Calculated properties

unsupported orthorhombic TiO2(100) film (α-PbO2 type, Pbcn, 6 cation layers), bare slab, Miller indices for a 4.5 × 5.5 × 4.9 Å cell by PBEsol on r2SCAN+rVV10 geometries (remark: not checked against measurements) → E_surf (mean of both faces) 1.30 J/m2, absolute vacuum-level difference between the two surfaces 0.00 eV
orthorhombic Ni1 Si1 in Pnma, (201) facet, outer planes as cut: Ni/Si/Ni/Si at depths of 0.0/0.1/0.3/0.6 Å, axes: 5.2 × 3.4 × 5.6 Å by rev-vdW-DF2 (remark: not checked against measurements) → E_surf 2.22 J/m2